{"formula": "pyrite-type PdAs₂", "case": "(001) facet, 6.0 Å thin film", "xc": "PBEsol", "ionization potential [eV]": 4.9}
{"formula": "rock salt MgO", "case": "(001) facet, 12.6 Å thin film", "xc": "PBEsol", "ionization potential [eV]": 5.3, "experimental value": "MgO (Fm-3m): ionisation energy 6.7 eV (MIES)"}